Computed values

Experiment gives GaN (P63mc) a band gap of 3.42 eV (wurtzite, 300 K).
Task: estimate the r2SCAN+D3(BJ) result for wurtzite GaN.
Answer: theoretical maximum gap around the Fermi energy 2.349 eV and theoretical gap between the highest occupied and lowest unoccupied levels 2.349 eV

When SiO2 (phase not stated) is measured, the band gap is 9.0 eV (indirect).
Q: What does GGA-PBE give for low cristobalite (SiO2)?
A: The theoretical E_gap is 5.46 eV.

Task: estimate the HSE06@PBE result for ordered Ge0.5Sn0.5Si2N4 in Pm.
Answer: theoretical E_gap 4.06 eV

Q: What does GGA-PBEsol give for V_{Cd}^× in CdAl2Se4 in Fd-3m (28-atom cell) (remark: doubtful: the moment doesn't fit the electron count, so bands are partly filled on this k-mesh)?
A: The total spin magnetic moment of the cell is 1.345 μ_B and the largest atomic spin magnetic moment is 0.093 μ_B.

Task: estimate the revPBE result for the (10-10) Hf2S surface in P63/mmc (5.9 Å film) (remark: doubtful: it includes the strain energy of another functional's geometry).
Answer: surface energy γ 1.99 J m-2

Task: estimate the rev-vdW-DF2 result for SiGeC2O8 in P1 (remark: doubtful: it includes the strain energy of another functional's geometry).
Answer: ΔE_f -1.57 eV atom⁻¹

Task: estimate the r²SCAN result for the (010) PbZnO2 surface in P21/m (5.5 Å film).
Answer: conduction band minimum below the vacuum level 2.41 eV

Task: estimate the PBEsol0 result for the (001) surface of PbWS4 in I41/a (15.5 Å film).
Answer: theoretical smallest direct gap 2.181 eV

Q: What does PBE+D3(BJ) give for a nanosheet of tetradymite-type Bi2Te2Se in R-3m (3 layers)?
A: The ionization energy is 5.02 eV.

Q: What does GGA-PBEsol give for Ni_{Fe} in FeCu4Al5 in P4/mmm (1 in 4)?
A: The N(E) within ~0.4 eV of E_F is 0.313 states/eV per atom.

Task: estimate the GGA-PBEsol result for ordered MgHf0.5Ti0.5O3 in R3m.
Answer: electron band mass 0.41 m_0

Task: estimate the TPSS result for the (010) ordered In0.4Ga0.4Al0.2P surface in Imm2 (4.0 Å film).
Answer: ionization energy 5.38 eV

Task: estimate the GGA-PBEsol result for the (110) tetragonal AgGaS2 surface (10.0 Å film).
Answer: ionization energy 5.96 eV

Q: What does GGA-PBEsol give for Si6Ge2CSn3 in Cm?
A: The volume is 21.6 Å^3/atom.

Task: estimate the r²SCAN result for Te_{i}^× in marcasite FeTe2 in Pnnm (24-atom cell, Fe-rich) (remark: doubtful: it includes the strain energy of another functional's geometry).
Answer: E_f 6.65 eV

Task: estimate the PET-OMAD-S+D3(BJ) (machine-learned potential) result for ordered In0.4Al0.6P0.2As0.8 in Imm2.
Answer: volume 23.6 Å^3/atom

Task: estimate the mBJ result for a neutral P vacancy in LaZnPO in P4/nmm (under -2.4% of biaxial strain in the (001) plane (on the ordered crystal's own axes), 32-atom cell).
Answer: total spin magnetic moment of the cell 1 μ_B and largest atomic spin magnetic moment 0.059 μ_B

Q: What does GGA-PBE give for CoRh2CuAl8 in Cmmm?
A: The ΔE_f is -0.46 eV atom⁻¹.

Task: estimate the GGA-PBE result for Ta2NbC3 in P-3m1.
Answer: N(E) within ~0.4 eV of E_F 0.339 states/eV per atom

Q: What does MACE-MPA-0 (machine-learned potential) give for B substituting for Ga in GaAlN2 in Pmc21 (1 in 8)?
A: The energy of substitution is 0.58 eV.

Task: estimate the revPBE result for the (11-20) ordered GaP0.5As0.5 surface in P3m1 (5.9 Å film).
Answer: ionization energy 5.28 eV

Task: estimate the GGA-PBEsol result for the (11-20) NiAl7 surface in P-6m2 (4.2 Å film) (remark: doubtful).
Answer: N(E) within ~0.2 eV of E_F 0.436 states/eV per atom

Task: estimate the LDA result for the (010) surface of Na6ZnSn2 in C2/m (5.4 Å film).
Answer: electron work function 2.50 eV

Q: What does GGA-PBEsol give for the (001) surface of zabuyelite (Li2CO3) in C2/c (5.8 Å film)?
A: The conduction band minimum below the vacuum level is 0.88 eV.